Computed values

Crystal, Space group, Method, Remark, Result
HfCe2Se5, Pnma, r2SCAN meta-GGA, -, net magnetization 0.12 T
CoWP, Pnma, r2SCAN meta-GGA, -, elastic tensor component C44 127 GPa; elastic tensor component C55 141 GPa; elastic tensor component C66 158 GPa
Fr3H2I, P-3m1, r2SCAN+rVV10, -, V/N 40.8 A^3/atom
C14H10N2O4PtS4, P-1, r2SCAN+rVV10, -, calculated E_g^dir (with SOC) 0.84 eV
HfInAgTe3, Cmcm, r2SCAN+rVV10, -, average Bader volume of Ag 20.3 Å3; average Bader volume of In 27.2 Å3; average Bader volume of Hf 15.5 Å3; average Bader volume of Te 35.3 Å3
LuGdBa3S6, R-3c, r2SCAN+rVV10, -, effective density of states in the valence band at room temperature 8.9e+19 per cm³; separation of the two highest valence bands in the VBM spin channel 0.00 eV; depth of the opposite-spin valence-band top below the VBM 0.05 eV
MnCaBaS3, Pnma, r2SCAN meta-GGA, -, shortest Mn–S bond length 2.35 Å; shortest Ca–S bond length 3.00 Å; shortest Ba–S bond length 3.11 Å
CaBaSiS4, P2_1/m, r2SCAN+rVV10, -, V/N 24.4 A^3/atom
Tl4Ni7P6O24, Cm, r2SCAN+U, -, "hydrostatic pressure coefficient of the energy gap -6.7 meV/GPa; calculated band-gap deformation potential dE_g/d ln V 0.67 eV; calculated volume deformation potential of the minimum direct band gap 0.37 eV; volume dependence of the magnetic moment, ∂ln m/∂ln V 0.01; bulk modulus of elasticity 99.8 GPa"
AgZrF6, P-1, HSE06 hybrid DFT, -, calculated E_gap 2.95 eV
Pd9FeMg2, P4/mmm, r2SCAN meta-GGA, -, shortest Fe–Pd bond length 2.70 Å; shortest Pd–Pd bond length 2.70 Å; shortest Mg–Pd bond length 2.77 Å
Ga2CrMoO6, C2/c, r2SCAN+U, -, magnetic moment 0.00 μB per atom
RuCuLiF6, Pc, r2SCAN meta-GGA, -, m(Cu) 0.65 μB; m(Ru) 0.75 μB
EuLi4N2, I4_1/amd, r2SCAN meta-GGA, -, spin polarization of the current 1 %
Zr4Sr3BaSe12, Pm, r2SCAN+rVV10, -, average Bader volume of Ba 25.8 Å3; average Bader volume of Sr 19.2 Å3; average Bader volume of Zr 13.5 Å3; average Bader volume of Se 32.1 Å3
CsUBr6, R-3m, r2SCAN+U shifted to the HSE06 gap, -, ordinary refractive index at 589 nm 1.93; n_c(589 nm) 1.94
KMnCl3·2H2O, P-1, r2SCAN+U, -, Pugh ratio (K/G) 2.34; speed of sound (longitudinal) 3.75 km/s; transverse speed of sound 1.96 km/s; mean sound velocity v_m 2.19 km/s; Debye temp. 259 K; minimal lattice thermal conductivity (k_min) 0.67 W/(m K)
TiLaSb2, P4/nmm, r2SCAN+rVV10, -, ΔH_f -0.97 eV atom⁻¹
Cu6Ni6Sc, Immm, r2SCAN meta-GGA, -, Sc 3d partial density of states at the Fermi level per eV per Sc atom 0.33; Ni 3d partial density of states at the Fermi level per eV per Ni atom 0.85; Cu 3d partial density of states at the Fermi level per eV per Cu atom 0.13
In3HfMg2, Cmmm, r2SCAN meta-GGA, -, DOS at E_F with SOC 0.30 per eV per atom
PdAgTl2Cl6, I4/m, r2SCAN+rVV10, -, DOS at E_F with SOC 0.21 per eV per atom
Ru5MoZr2B2, P4/mbm, r2SCAN meta-GGA, -, absorption cross section per unit volume of a small sphere in water from 400 to 700 nm 7.1 μm²/μm³; absorption cross section per unit volume of a small sphere in water from 700 to 1350 nm 1.8 μm²/μm³
Ag5Cl2F5, P-1, HSE06 hybrid DFT, -, calculated E_gap 0.27 eV
LiSmGe2, Pnma, r2SCAN meta-GGA, "metallic, and in good metals electrons carry most of the heat", Pugh ratio (K/G) 1.39; speed of sound (longitudinal) 4.45 km/s; transverse speed of sound 2.69 km/s; mean sound velocity v_m 2.98 km/s; Debye temp. 326 K; minimal lattice thermal conductivity (k_min) 0.74 W/(m K)